We ran HISS on the (11$\bar{2}$0) surface plane of corundum-type V$_{2}$O$_{3}$ [No. 167] (4.8 Å slab) and found that its VBM depth below vacuum is 5.30 eV.

When La4NP2Bi [Cmcm] is calculated with r2SCAN, the average DOS within approximately ±0.4 eV of the Fermi level is 0.219 states/eV per atom.

We ran PBEsol on monoclinic Cd$_{2}$Hg$_{2}$ZnSe$_{4}$S [No. 8] and found that its enthalpy of mixing ΔH$_{mix}$ from the Cm end members Cd$_{2}$Hg$_{2}$ZnS$_{5}$ and Cd$_{2}$Hg$_{2}$ZnSe$_{5}$ is 4.222 meV atom⁻¹.

We ran r2SCAN on the (110) surface of Ta2NbRu [Fm-3m] (11.3 Å film) and found that its electron work function is 4.49 eV.

When a neutral vanadium vacancy defect (Va$_{V}$) in cubic V$_{6}$IrGa [No. 200] (calculated in a cell of 32 atoms) is calculated with HSEsol, the average DOS within approximately ±0.4 eV of the Fermi level is 0.645 states/eV per atom.

When tetragonal MgCd$_{4}$Se$_{5}$ [No. 82] is calculated with PBEsol, the frequency of the lowest Γ-point optical mode (negative values denote imaginary frequencies) is 46.75 cm-1.

When a neutral Ni vacancy defect (Vac$_{Ni}$) (site 3 of 4) in orthorhombic Mn$_{2}$PtNi$_{9}$ [No. 65] (calculated in a cell of 24 atoms) is calculated with r2SCAN, the average DOS within approximately ±0.4 eV of the Fermi level is 0.816 states/eV per atom, the degree of spin polarisation around E$_{F}$ is -54.77 %, the net μ$_{spin}$ per cell is 28.16 μB and the largest atomic spin magnetic moment is 3.771 μB.

When rhombohedral Rb$_{2}$K$_{2}$BeAs$_{2}$ [No. 166] is calculated with PBEsol, the frequency of the lowest Γ-point optical mode (negative values denote imaginary frequencies) is 33.71 cm-1.

When the (010) surface plane of monoclinic Si$_{2}$CGe [No. 8] (10.0 Å slab) is calculated with PBEsol, the VBM depth below vacuum is 4.86 eV.

We ran HSE12s on the (10$\bar{1}$0) surface plane of NiAs-type NiPo (10.8 Å slab) (remark: doubtful: it includes the strain energy of another functional's geometry) and found that its E$_{surf}$ is 0.40 J m⁻².

When a neutral Sb-on-In antisite (Sb$_{In}$) in orthorhombic InGa$_{2}$AlSb$_{4}$ [No. 38] (calculated in a cell of 32 atoms) is calculated with HSE06, the calculated largest energy gap near the Fermi level is 0.292 eV and the calculated E$_{gap}$ (HOMO-LUMO) is 0.000 eV.

When a neutral V-on-Hf antisite in HfV3Ga2N2 [P3m1] (32-atom cell) is calculated with PBEsol, the average DOS within approximately ±0.4 eV of the Fermi level is 0.693 states/eV per atom.

We ran r2SCAN on tetragonal Sr$_{2}$Ag$_{2}$NiO$_{2}$Se$_{2}$ [No. 139] and found that its net magnetic moment μ is 0.19 Bohr magnetons per atom.

When the (100) surface plane of orthorhombic HfRuSi [No. 62] (12.7 Å slab) is calculated with r2SCAN+D3(BJ)-ATM, the E$_{surf}$ is 3.05 J m⁻².

When the (001) surface of Rb2Te5 [C2/m] (10.2 Å film) is calculated with PBEsol, the calculated minimum direct band gap is 0.647 eV.

We ran MS-PBEl on the (100) surface plane of tetragonal AgSO$_{4}$ [No. 82] (8.8 Å slab) (remark: doubtful: it includes the strain energy of another functional's geometry) and found that its E$_{surf}$ is 0.09 J m⁻².

When orthorhombic ZrTi$_{2}$Co$_{3}$Cu$_{6}$ [No. 69] is calculated with HSE06, the average DOS within approximately ±0.4 eV of the Fermi level is 0.274 states/eV per atom and the enthalpy of mixing ΔH$_{mix}$ from the I4/mmm end members ZrCoCu$_{2}$ and TiCoCu$_{2}$ is 7.103 meV atom⁻¹.

When monoclinic NiAg$_{2}$Ir$_{4}$ [No. 8] is calculated with r2SCAN, the calculated density is 17.18 g/cc, the mean distance to the closest neighbouring atom is 2.677 Å, the cell length a is 8.663 Å, the unit-cell edge length b is 3.843 Å, the c lattice constant is 6.125 Å and the interaxial angle β in the conventional cell is 98.64 degrees.

When the (010) surface plane of orthorhombic Nb$_{2}$W$_{2}$Mo [No. 42] (6.8 Å slab) is calculated with HSE06, the electron work function is 4.80 eV.

When Te-site P (P$_{Te}$) (next to 1 Cu and 2 Pd) in monoclinic PdCuTe$_{4}$ [No. 10] (1/32 substitution) is calculated with vdW-DF3-opt2 (remark: doubtful: it includes the strain energy of another functional's geometry), the energy of substitution is 0.65 eV.

We ran GW (G0W0 from r2SCAN) on a neutral native Ba interstitial (Ba$_{i}$) in monoclinic Ba$_{2}$VPO$_{7}$ [No. 8] (calculated in a cell of 33 atoms) and found that its calculated largest energy gap near the Fermi level is 3.369 eV and its calculated E$_{gap}$ (HOMO-LUMO) is 2.751 eV.

When the (001) surface plane of orthorhombic AgInBi [No. 71] (5.9 Å slab) is calculated with HISS, the average DOS within approximately ±0.2 eV of the Fermi level is 0.611 states/eV per atom.

We ran PET-OMat-S+D3(BJ) (machine-learned potential) on a freestanding sheet of tetragonal CaHI [No. 129] (thickness of 2 layers) and found that its energy of cleavage is 0.29 J m⁻².

We ran HSE06 on the (001) surface plane of orthorhombic LuNiAl$_{2}$ [No. 63] (13.5 Å slab) (remark: doubtful: it includes the strain energy of another functional's geometry) and found that its E$_{surf}$ is 1.97 J m⁻².

We ran r2SCAN on Cd-site W (W$_{Cd}$) in CdTe (1/16 substitution) (remark: doubtful) and found that its energy of substitution is 4.80 eV.

When the (10$\bar{1}$0) surface plane of hexagonal FeCo$_{4}$Pt [No. 191] (6.9 Å slab) is calculated with HSE06 (remark: doubtful: it includes the strain energy of another functional's geometry), the E$_{surf}$ is 1.76 J m⁻².

When Ge-site Al (Al$_{Ge}$) in cubic Sr$_{3}$GeO$_{5}$ [No. 215] (1/4 substitution) is calculated with HSE06, the calculated largest energy gap near the Fermi level is 3.788 eV, the calculated E$_{gap}$ (HOMO-LUMO) is 0.000 eV, the net μ$_{spin}$ per cell is 1 μB and the largest atomic spin magnetic moment is 0.203 μB.

When the (010) surface plane of orthorhombic AgCu$_{2}$AuSn$_{2}$ [No. 63] (18.9 Å slab) is calculated with r2SCAN, the E$_{surf}$ is 0.64 J m⁻².

We ran r2SCAN+SOC on NaZr2AsTe2 [R-3m] and found that its average DOS within approximately ±0.2 eV of the Fermi level is 0.294 states/eV per atom.

When the (101) surface plane of tetragonal V$_{3}$Mo$_{2}$Rh [No. 123] (11.5 Å slab) is calculated with PET-OMat-S (machine-learned potential), the E$_{surf}$ is 2.65 J m⁻².

We ran PBEsol on P-site C (C$_{P}$) in tetragonal CaIrNiP$_{2}$ [No. 119] (1/10 substitution) and found that its energy of substitution is 2.34 eV.

When tetragonal RhPd$_{3}$ [No. 139] is calculated with PBEsol, the cell length a is 3.855 Å, the c lattice constant is 7.699 Å, the calculated density is 12.26 g/cc, the mean distance to the closest neighbouring atom is 2.724 Å and the minimum nearest-neighbour distance is 2.724 Å.